Compound, Space group, Theory, Result
Ca2HfTaP4, "P2/m, no. 10", DFT (r2SCAN), states at Fermi level with spin-orbit coupling 0.28 per eV per atom; cohesive energy with spin-orbit coupling 5.15 eV/atom
Mg3Zn8Al, "R3m, no. 160", DFT (r2SCAN), volume 15.8 Å³/atom
La2In3Ga, Pmm2, DFT (r2SCAN), reflectance (450 nm) 48 %; reflectance (550 nm) 43 %; reflectance (633 nm) 47 %; reflectance (650 nm) 47 %
DyNiAl, "P-62m, no. 189", DFT (r2SCAN), "electrons per atom (filled shells, Dy 5d) 2.3; band centre from the Fermi level (filled shells, Dy 5d) -2.28 eV; electrons per atom (filled shells, Ni 3d) 8.9; band centre from the Fermi level (filled shells, Ni 3d) -1.96 eV; electrons per atom (filled shells, Al 3p) 2.3; band centre from the Fermi level (filled shells, Al 3p) -2.68 eV"
Sr4Nb3O10(PO4), P1, DFT (r2SCAN), field gradient Vzz (P) 3.19 ×10²¹ V/m²; field gradient's asymmetry (P) 0.61
Mg5Ag4, I4/mmm, DFT (r2SCAN), plasma frequency 7.07 eV; rms Fermi velocity 11.5 ×10⁵ m/s; resistivity times mean free path 11.7 ×10⁻¹⁶ Ω m²; lowest plasma frequency 6.96 eV; highest plasma frequency 7.30 eV; resistivity times mean free path along best axis 11.4 ×10⁻¹⁶ Ω m²
Ca3Pt2, "P-3m1, no. 164", DFT (r2SCAN), "electrons per atom (filled shells, Pt 5d) 9.5; band centre from the Fermi level (filled shells, Pt 5d) -2.84 eV"
Rb2Pt3Te4, "Fmmm, no. 69", r2SCAN+rVV10, distance to the next valence band 0.42 eV
DyCuSn, "P6_3mc, no. 186", DFT (r2SCAN), nearest neighbours (Cu–Sn) 2.69 Å; nearest neighbours (Dy–Cu) 2.89 Å
MnPd8As2, "Cm, no. 8", DFT (r2SCAN), states at the Fermi level 0.39 per eV per atom
Ba3LaO4, "C2/m, no. 12", DFT (r2SCAN), elastic constant (C11) 134 GPa; elastic constant (C12) 59.0 GPa; elastic constant (C13) 53.5 GPa; elastic constant (C22) 146 GPa; elastic constant (C23) 52.4 GPa; elastic constant (C33) 143 GPa
Rb2CrU3O12, "R-3m, no. 166", r2SCAN+U, formation energy -2.82 eV/atom
Ti4TaCo, Cmmm, DFT (r2SCAN), reflectance (450 nm) 54 %; reflectance (550 nm) 55 %; reflectance (633 nm) 55 %; reflectance (650 nm) 55 %
CrVS3, R-3, DFT (r2SCAN), nearest neighbours (Cr–S) 2.38 Å; nearest neighbours (V–S) 2.42 Å
YCu2P2, "P-3m1, no. 164", DFT (r2SCAN), unscreened plasma energy of free electrons 4.78 eV; least unscreened plasma energy over polarisations 4.62 eV; lowest plasmon 17.42 eV; sunlight absorbed by an opaque piece 54 %; daylight through a 10 nm film 50 %; width of hyperbolic range 0.00 eV
TbCo3Ga2, "P6/mmm, no. 191", DFT (r2SCAN), mean Bader charge (Tb) 1.53 e; mean Bader charge (Co) -0.41 e; mean Bader charge (Ga) -0.14 e
BeSe, "P-3m1, no. 164", r2SCAN+rVV10, "electrons per atom (filled shells, Se 4p) 4.3; band centre from the valence band top (filled shells, Se 4p) -2.63 eV"
YBiRuO6, "P-31c, no. 163", DFT (r2SCAN), log moment slope with log volume -1.47; hydrostatic bulk modulus 96.9 GPa
AgScCr2O8·2H2O, P-1, DFT (r2SCAN), electron density of states mass 7.4 m_e; effective density of conduction states at 300 K 5.1e+20 per cm³; distance to the next conduction band 0.02 eV; hole mass 12 m_e; hole density of states mass 6.9 m_e; effective density of valence states at 300 K 4.6e+20 per cm³
TiNbMo2, "Fm-3m, no. 225", DFT (r2SCAN), reflectance (450 nm) 55 %; reflectance (550 nm) 54 %; reflectance (633 nm) 56 %; reflectance (650 nm) 56 %
Nd3TaO7, "C222_1, no. 20", DFT (r2SCAN), electron density of states mass 1.7 m_e; effective density of conduction states at 300 K 5.8e+19 per cm³; distance to the next conduction band 0.05 eV; hole mass 2.1 m_e; hole density of states mass 2.7 m_e; effective density of valence states at 300 K 1.1e+20 per cm³
C38H8F20Mo2N2O8, "P-1, no. 2", r2SCAN+SOC, valence spin splitting 0.00 meV; valence spin splitting coefficient α 0.00 eV Å; conduction spin splitting 0.00 meV; conduction spin splitting coefficient α 0.00 eV Å
C6H10Cl6N4Sn, "P2_1/c, no. 14", r2SCAN+rVV10, hole mass (along b) 2.7 m_e; hole mass (at 6° from c) 3.5 m_e; hole mass (at 6° from the normal to the bc plane) 13 m_e
FeCo6, "C2/m, no. 12", DFT (r2SCAN), site moments (Fe) 2.96 μB
FrBiPo2, "R-3m, no. 166", hybrid DFT (HSE06), theoretical least direct gap 0.98 eV; theoretical band gap with spin-orbit coupling 0.00 eV
CdI2-type TiCl2, P-3m1, r2SCAN+U+rVV10, distance to the next valence band of its spin 0.02 eV
Sc3Cu4Ge2, P-62m, DFT (r2SCAN), shear modulus 63.7 GPa; Young's modulus 161 GPa; Poisson ratio 0.27; density 6.23 g/cm³; hydrostatic bulk modulus 114 GPa; universal anisotropy index 0.23
Na2GdYO4, "I-4m2, no. 119", r2SCAN shifted to the HSE06 gap, refractive index at long wavelengths 1.84; electronic permittivity 3.40; refractive index at 589 nm 1.87; birefringence at long wavelengths 0.033; birefringence at 589 nm 0.035; Abbe number 40
Pt5Zn, "Cmmm, no. 65", DFT (r2SCAN), plasma frequency 4.89 eV; rms Fermi velocity 4.20 ×10⁵ m/s; resistivity times mean free path 9.89 ×10⁻¹⁶ Ω m²; lowest plasma frequency 4.03 eV; highest plasma frequency 5.47 eV; resistivity times mean free path along best axis 7.79 ×10⁻¹⁶ Ω m²
NaCoBr3, Ama2, r2SCAN+U+rVV10 shifted to the HSE06 gap, refractive index at long wavelengths 1.73; electronic permittivity 3.00; refractive index at 589 nm 1.77; birefringence at long wavelengths 0.037; birefringence at 589 nm 0.043; Abbe number 28
LuNiGa2, "Cmcm, no. 63", DFT (r2SCAN), resistivity times mean free path along worst axis 22.0 ×10⁻¹⁶ Ω m²
BaHoFe4O7, "P1, no. 1", r2SCAN+U, electron density of states mass 6.7 m_e; effective density of conduction states at 300 K 4.4e+20 per cm³; distance to the next conduction band of its spin 0.09 eV; distance to the conduction bottom of the other spin 0.43 eV; hole mass 3.9 m_e; hole density of states mass 2.2 m_e